First-principles data

Crystal, System, Functional, Remark, ²⁹Si isotropic hyperfine coupling constant [MHz], b(²⁹Si) (A∥ = a + 2b) [MHz]
4H-carborundum, "O_i–Si_C center, 4H polytype, charge +1, spin 1/2, on the quasi-cubic site of C, about C1 symmetry, nucleus: Si with 3 C at 1.85 to 1.90 Å, 1 O at 1.96 Å and 1 Si at 2.28 Å, 2.28 Å from the atom with the most spin", HSE06 hybrid DFT, this charge is never the stable one; the isotropic part lacks core polarization, -45.3, -23.8